First-principles data

Task: estimate the transition-state theory on HSE06-D3(BJ)//r2SCAN+rVV10 with a ωB97M-V cluster correction result for the reaction O-H* + SiF4 → O-SiF3* + HF (first ligand exchange) on (101)-oriented alpha-cristobalite SiO2 with a silanol number of 4.9 OH/nm2 (all single silanols) (1.63 nm² cell) (remark: r2SCAN+rVV10 missed its lab check on barriers).
Answer: decadic logarithm of the unimolecular rate constant (s⁻¹) for reaction of the adsorbed complex at 300 °C 3.8 and decadic logarithm of the unimolecular rate constant (s⁻¹) for reaction of the adsorbed complex at 400 °C 4.8